DFT results

formula	symmetry	theory	remark	magnetic moment per atom [μ_B/atom]
Ta2Mo	I4/mmm	DFT (r2SCAN)	-	0.0
Tm2ZnS4	Pnma	DFT (r2SCAN)	4f moments left out	0.0
AlSiSe3	P-31m	DFT (r2SCAN)	-	0.0
CaS (calcium monosulfide)	F-43m	DFT (r2SCAN)	-	0.0
CuCo2O4	Imma	DFT (r2SCAN)	-	0.0
Co17Ni12	I-43m	DFT (r2SCAN)	-	1.4
ZnGa8V7O24	P-3m1	r2SCAN+U	the magnetic order is undecided	0.3
stibioclaudetite (SbAsO3)	-	r2SCAN+rVV10	-	0.0